Simulation summary

P at the Σ19 (331) symmetric tilt grain boundary about [11̄0] in fcc Cu, dopant on Cu site, 3.59 dopant atoms/nm² | r2SCAN | shortest P-Cu distance 2.34 Å | shortest P-P distance 2.53 Å | Bader charge of the P solute -0.47 e | expansion normal to the boundary, relative to the clean one 0.01 Å